Computed values

crystal; theory; remark; calculated E_Tauc [eV]; refractive index (633 nm)
amorphous Si26.7Li13.2O60.1; r²SCAN with HSE06's shift; a learned potential made the glass; 6.81; 1.517
amorphous Hf76Al14Si5Zr5 oxynitride with 33% N; r²SCAN with HSE06's shift; a learned potential made the glass; 3.64; 2.296